Computed values

Calculations on a Ga atom (neighbours O at 1.82, 1.88 and 1.89 Å; H at 1.63 Å; nearest metal Zn at 3.16 Å; 1.63 Å from the defect) at an O vacancy holding one H (charge +1; as H on metal; the missing O was bonded to 2 Ga and 1 Zn; nearest metals Ga at 1.7 Å, Zn at 1.8 Å, Ga at 2.8 Å, Zn at 3.4 Å and Ga at 3.7 Å) in low-density amorphous InGaZnO$_4$ (5.24 g/cm³) with DFT (r2SCAN) (remark: such values missed their lab check; a learned potential made the glass; the structure isn't a minimum in HSE06; includes a lasting rearrangement of the glass) yield a quadrupole coupling C_Q of ⁷¹Ga of 9.6 MHz and a field-gradient asymmetry η of 0.78.